Calculated properties

Ti4MoWSe2Te10 (space group #8), [010] axis strained uniaxially by -1% by HSE → theoretical energy gap 0.00 eV
zinc molybdate (space group #88) by r²SCAN → theoretical energy gap 2.02 eV [measured: ZnMoO4 (wolframite, P2/c): band gap = 3.22 eV]
Y4PdO7 (space group #12), in the La4PdO7 lattice by r²SCAN → theoretical energy gap 0.49 eV
TiIrCu4 (space group F-43m) by WC → theoretical energy gap 0.00 eV
Hf3PbC2 (space group #194) by TPSS → theoretical energy gap 0.00 eV
K2PdCu2Cl8 (space group #12) by r2SCANh → theoretical energy gap 1.70 eV
Sc4InGaC2 (space group #166) by vdW-DF3-opt2 → theoretical energy gap 0.00 eV
carbonyl sulfide (space group #160), under an applied pressure of 1 GPa by r²SCAN → theoretical energy gap 5.11 eV